Simulation summary

At the r2SCAN+SOC level, Zr2FeZn (space group P4/mmm) shows a magnetic anisotropy constant of 0.10 MJ/m³ and a magnetic anisotropy energy of 0.045 meV per magnetic atom.

According to r2SCAN+rVV10, Y8CS3 (space group R-3m) has a field gradient Vzz (C) of -0.11 ×10²¹ V/m², a field gradient Vzz (S) of 0.87 ×10²¹ V/m², a field gradient's asymmetry (S) of 0.61, a quadrupole coupling size (S) of 1.47 MHz and a highest NQR line (S) of 0.778 MHz.

According to r2SCAN with HSE06 band edges, the $\mathrm{N_{O}}$ defect in orthorhombic Ba$_2$SiO$_4$ (space group Pnma, no. 62) (site 4c at 0.49 0.25 0.58, in the growth that favours it most) has a formation energy with Fermi level in mid gap of 1.32 eV.

At the r²SCAN level, Ti$_3$NbIn$_2$ intermetallic (space group P$\bar{3}$m1, no. 164) shows a bulk modulus of 119 GPa.

According to r2SCAN+rVV10, Ca$_2$PbHgCl$_8$ (calcium lead mercury chloride) (space group P2/m, no. 10) has a field gradient Vzz (Hg) of 5.94 ×10²¹ V/m², a field gradient's asymmetry (Hg) of 0.37, a quadrupole coupling size (Hg) of 55.6 MHz and a highest NQR line (Hg) of 28.4 MHz.

At the r²SCAN level, LaMgPtAu (space group R3m) shows a field gradient Vzz (Pt) of 14.7 ×10²¹ V/m², a field gradient's asymmetry (Pt) of 0.00, a field gradient Vzz (Au) of 18.3 ×10²¹ V/m² and a field gradient's asymmetry (Au) of 0.00.

According to r²SCAN, Y5Pt2Sb (space group I4/mcm) has an electrons outside the atoms per formula unit of 0.18.

According to r²SCAN, the neutral $\mathrm{V_{Y}}$ defect in Sr$_6$YAl(BO$_3$)$_6$ (space group R$\bar{3}$, no. 148) (Y-rich) has a formation energy of 14.3 eV.

At the r²SCAN level, V$_2$AuSn intermetallic (space group I4/mmm, no. 139) shows a field gradient Vzz (Au) of -23.0 ×10²¹ V/m² and a field gradient's asymmetry (Au) of 0.00.

At the r²SCAN level, zinc-blende CoO shows a magnon bandwidth of 59 meV and a fastest magnon speed of 17 km/s.

According to r2SCAN+rVV10, K2AuBr2Cl2 (space group Fmmm) has a field gradient Vzz (Au) of 21.4 ×10²¹ V/m² and a field gradient's asymmetry (Au) of 0.16.

According to r²SCAN, BiGa$_2$IrO$_8$ (bismuth gallium iridium oxide) (space group Cmmm, no. 65) has a field gradient Vzz (Ir) of 18.1 ×10²¹ V/m², a field gradient's asymmetry (Ir) of 0.27, a quadrupole coupling size (Ir) of 356 MHz and a highest NQR line (Ir) of 180 MHz.